Ti5MnIr6 (P2/m) / MACE-MPA-0 (machine-learned potential) (remark: not the ground state) / Hill-averaged shear modulus G<sub>H</sub>: 82.14 GPa / VRH-averaged elastic modulus E: 219.4 GPa / Poisson's ratio (Voigt–Reuss–Hill average): 0.336 / v<sub>L</sub> (polycrystal): 4.950 km s⁻¹ / transverse elastic wave velocity in the polycrystal: 2.463 km s⁻¹ / θ<sub>D</sub> from the mean sound velocity: 335.2 K
Ru<sub>2</sub>RhCo<sub>3</sub> (P3m1) / MACE-MPA-0 (machine-learned potential) / Hill-averaged shear modulus G<sub>H</sub>: 124.5 GPa / VRH-averaged elastic modulus E: 318.7 GPa / c<sub>11</sub>: 456.0 GPa / c<sub>12</sub>: 162.6 GPa / c<sub>13</sub>: 131.5 GPa / c<sub>33</sub>: 411.9 GPa